Crystal  System  Method  Remark  Core-level Cu 2p3/2 binding energy (from the Fermi level, calibrated to one measured line) [eV]  Core-level Cu 2p3/2 binding-energy shift (relative to the substrate's own line) [eV]
clean Cu(111)  surface Cu atom (bonded to 9 Cu, and to Si of the adsorbate; level with the adsorbate-free surface's top heavy atom; Cu-Cu 2.49 to 2.59 Å, Cu-adsorbate Si 2.27 Å; one of 2 alike) beside intact adsorbed SiF2, at a coverage of 1.14/nm²  RPBE ΔSCF on r²SCAN+rVV10 geometries  its lab check passed, but had no case like this  933.19  0.38